Calculated properties

We ran WC on MgCu₅ [P6/mmm, No. 191] and found that its density of states within about 0.2 eV of the Fermi level is 0.338 states/eV per atom.